{"compound": "Ca2GaSbO6", "space_group": "C2/m, No. 12", "method": "SevenNet-0+D3(BJ) (machine-learned potential)", "cell volume per atom [Å³/atom]": 11.7}
{"compound": "yttrium orthovanadate", "space_group": "Cmcm, No. 63", "lab value": "YVO4 (I41/amd): density = 4.22 g/cm³ (298 K)", "method": "r2SCAN", "mass per unit volume [g/cm3]": 3.784, "⟨dNN⟩ [Å]": 1.794, "cell length a [Å]": 5.781, "b lattice parameter [Å]": 8.639, "unit-cell edge length c [Å]": 7.165, "mean distance d_avg of the 6 nearest atoms from the Y site [Å]": 2.278}
{"compound": "La3NOS2", "space_group": "C2/m, No. 12", "method": "r2SCAN", "static εr": 17.9}
{"compound": "GeSn6C", "space_group": "P3m1", "method": "HSE06", "density of states within about 0.2 eV of the Fermi energy [states/eV per atom]": 0.222}